First-principles data

Task: estimate the GGA-PBE result for a (110)-oriented surface of WSiO4 (I41md, no. 109) (film thickness 8.7 Å) (remark: doubtful: it includes the strain energy of another functional's geometry).
Answer: surface energy per unit area 0.53 J m-2

Q: What does GGA-PBEsol give for a (001)-oriented surface of Ni2GeSi (P21/m, no. 11) (film thickness 5.7 Å)?
A: The surface energy per unit area is 1.60 J m-2.

Q: What does GGA-PBEsol give for a (11-20)-oriented surface of In2PSb (R3m, no. 160) (film thickness 6.6 Å)?
A: The surface energy per unit area is 0.51 J m-2.

Task: estimate the MS2 result for a (001)-oriented surface of rock-salt lithium fluoride (film thickness 9.8 Å) (remark: doubtful: it includes the strain energy of another functional's geometry).
Answer: surface energy per unit area 0.33 J m-2
When LiF (Fm-3m) is measured, the surface energy is 0.34 J/m² (experimental).

Q: What does GGA-PBE give for a (111)-oriented surface of bcc wolfram (film thickness 7.4 Å)?
A: The surface energy per unit area is 3.71 J m-2.
In the lab, W (Im-3m) shows a mean surface energy of 2.8 J/m² (solid-vapor surface).

Q: What does GGA-PBE give for a (100)-oriented surface of SnGeO4 (Cmmm, no. 65) (film thickness 12.9 Å) (remark: doubtful: it includes the strain energy of another functional's geometry)?
A: The surface energy per unit area is 1.00 J m-2.

Q: What does SevenNet-l3i5+D3(BJ) (machine-learned potential) give for the (001) surface of KF (Fm-3m) (16.3 Å film)?
A: The surface energy per unit area is 0.34 J m-2.

Task: estimate the GGA-PBEsol result for a (11-20)-oriented surface of ScYAlN3 (P3m1, no. 156) (film thickness 9.5 Å) (remark: doubtful: it includes the strain energy of another functional's geometry).
Answer: surface energy per unit area 2.16 J m-2

Task: estimate the optB88-vdW result for a (311)-oriented surface of face-centered cubic palladium (film thickness 10.5 Å) (remark: doubtful: it includes the strain energy of another functional's geometry).
Answer: surface energy per unit area 1.80 J m-2
Experiment gives Pd (fcc, Fm-3m) a mean surface energy of 2.1 J/m².

Task: estimate the GGA-PBE result for a (100)-oriented surface of SrPd2As2 (P4/nmm, no. 129) (film thickness 6.7 Å).
Answer: surface energy per unit area 0.74 J m-2

Task: estimate the rigid-ion Morse (force field) result for the (110) surface of ZnO (F-43m) (9.7 Å film).
Answer: surface energy per unit area 1.29 J m-2

Task: estimate the PET-OMat-S (machine-learned potential) result for a (110)-oriented surface of TiCo (Pm-3m, no. 221) (film thickness 4.2 Å).
Answer: surface energy per unit area 1.71 J m-2